Simulation summary

Pb2Sn2Se2STe (Cm) / PET-OMat-S (machine-learned potential) / lowest optical phonon at the zone centre (negative if imaginary): -26.69 cm⁻¹